Calculated properties

Task: estimate the r²SCAN+rVV10 with HSE06 band edges result for hydrogen at an interstitial site (H(i)) in Ge2SeS (space group Pmc2_1) (remark: further charges may be stable).
Answer: (-/+) CTL above the VBM 0.77 eV and (-/+) CTL below the CBM 0.79 eV

Task: estimate the HSE06 hybrid DFT result for Li on Zn's site in ZnSiAsP (space group I212121).
Answer: (-/0) CTL above the VBM 0.04 eV and (-/0) CTL below the CBM 1.78 eV

Task: estimate the r²SCAN+rVV10 with HSE06 band edges result for an aluminum vacancy (VAl) in Al3GaSb4 (space group P-43m) (growth conditions giving the lowest defect formation energy).
Answer: formation energy ΔEf with the Fermi level at the center of the bandgap 2.47 eV

Q: What does HSE06 hybrid DFT give for the (11-20) surface of Zn4Se3S (space group R3m) (Zn4Se3S-terminated, with Zn4Se3S beneath, from the bulk band edges)?
A: The conduction band minimum below the vacuum level is 3.81 eV.

Q: What does DD-RSH-CAM give for a calcium antisite on the germanium site (CaGe) in Ca2Ge3O8 (space group C2/m) (Wyck. 4h, x/a = 0, y/b = 0.26, z/c = 0.5) (remark: further charges may be stable)?
A: The (2-/-) CTL above the VBM is 2.85 eV and the (2-/-) CTL below the CBM is 4.01 eV.

Task: estimate the HSE06 hybrid DFT result for aluminum on the tin site (AlSn) in SnGa2MgAs4 (space group I-42m).
Answer: (-/0) CTL above the VBM 0.03 eV and (-/0) CTL below the CBM 1.14 eV

Q: What does r2SCAN meta-GGA give for the (112) surface of SrPdF4 (space group I4/mcm) (ending in F over 2 F)?
A: The shift of the outer F atoms toward the vacuum, relative to the slab midplane is -0.07 Å.

Task: estimate the r2SCAN meta-GGA result for a neutral niobium vacancy (VNb) in Nb2Ba4O9 (space group P6_3/m) (Nb-rich).
Answer: formation energy before relaxation 17.97 eV and net magnetic moment change Δμ 1 μ_B

Task: estimate the r2SCAN meta-GGA result for the (0001) surface of calcite (calcium carbonate) (terminated by half a layer of Ca, with CO3 beneath).
Answer: shift of the outer Ca atoms toward the vacuum, relative to the slab midplane -0.25 Å

Task: estimate the r2SCAN meta-GGA result for the sodium-vacancy pair (NaCa–VCa) in cubic calcium fluoride (remark: the host may rearrange around Na_Ca–v_Ca(-1)).
Answer: (2-/-) CTL above the VBM 1.29 eV

Task: estimate the r²SCAN with HSE06 band edges result for a native thallium interstitial (Tl(i)) in TaTlS3 (space group Pnma) (growth conditions giving the lowest defect formation energy).
Answer: energy of formation for net charge +1 with the electron chemical potential at the VBM 0.67 eV

Task: estimate the r²SCAN+U+rVV10 result for Ni2MnBr6 (space group C2/m).
Answer: single-layer electron affinity 4.51 eV, single-layer total magnetization 1 μB per formula unit, layer thickness d (between outermost atomic centres) 3.02 Å, layer strain upon isolation from the bulk 0.0 %, interlayer d-spacing of the bulk 6.19 Å and minimum interatomic separation between neighbouring layers 3.80 Å

Task: estimate the HSE06 hybrid DFT result for a native germanium interstitial (Ge(i)) in scheelite-type zirconium germanate (remark: further charges may be stable).
Answer: (2+/4+) CTL above the VBM 3.68 eV, (2+/4+) CTL below the CBM 2.09 eV, (0/2+) CTL above the VBM 4.00 eV and (0/2+) CTL below the CBM 1.78 eV

Task: estimate the r²SCAN+rVV10 with HSE06 band edges result for lanthanum on the mercury site (LaHg) in BeHgTe2 (space group I-42d) (remark: further charges may be stable).
Answer: (-/+) CTL above the VBM 1.27 eV and (-/+) CTL below the CBM 0.63 eV

Task: estimate the r²SCAN with HSE06 band edges result for selenium on the phosphorus site (SeP) in trilithium heptaphosphide (Li3P7) (space group P2_12_12_1) (crystallographic site 4a located at 0.03, 0.93, 0.23).
Answer: emission FWHM at 300 K for hole capture in charge state 0 0.49 eV

Q: What does r²SCAN+rVV10 give for Ga2SeS (space group P-3m1)?
A: The area-normalized exfoliation energy is 15.4 meV Å⁻², the exfoliation energy is 45 meV atom⁻¹, the vacuum potential jump across the isolated layer is 0.21 eV and the layer thickness d (between outermost atomic centres) is 4.66 Å.

Task: estimate the r²SCAN with HSE06 band edges result for Sn on Nb's site in B-Nb2O5 (space group C2/c).
Answer: (-/0) CTL above the VBM 1.00 eV and (-/0) CTL below the CBM 3.06 eV

Q: What does HSE06 hybrid DFT give for nitrogen on the oxygen site (NO) in α-aluminum oxide (remark: N_O(+4) may not be converged; shallow levels aren't counted)?
A: The highest stable charge state q_max is 4 e.

Task: estimate the r2SCAN meta-GGA result for the (010) surface of In8Ba8O19 (space group Cm) (Ba-terminated, with In2O4 beneath, from the bulk band edges).
Answer: valence band maximum below the vacuum level 3.48 eV

Q: What does r²SCAN+rVV10 with HSE06 band edges give for hydrogen at an interstitial site (H(i)) in PNF2 (space group Cmc2_1) (growth conditions giving the lowest defect formation energy)?
A: The formation energy ΔEf with the Fermi level at the center of the bandgap is 2.07 eV.

Q: What does r2SCAN meta-GGA give for the scandium-hydrogen pair (Sc(Mg)–H(i)) in periclase (magnesium oxide)?
A: The metastable (+/2+) CTL above the VBM is 3.98 eV and the metastable (0/+) CTL above the VBM is 2.33 eV.

Task: estimate the r²SCAN+U result for the (001) surface of Mn3Sr4O10 (space group Cmce) (terminated by half a layer of O, with SrMnO2 beneath).
Answer: specific surface energy 1.00 J/m²

Task: estimate the r2SCAN meta-GGA result for a dilute Co impurity in Nb2CS MAX phase (remark: it replaces C).
Answer: enthalpy of solution at saturation 0.56 eV and solute-induced volume change 6.4 Å³ per solute atom

Q: What does r2SCAN meta-GGA give for the (0001) surface of Ba3IrC3N3 (space group P6_3/m) (Ba3IrC3N3-terminated, with Ba3IrC3N3 beneath, from the bulk band edges)?
A: The valence band maximum below the vacuum level is 2.25 eV.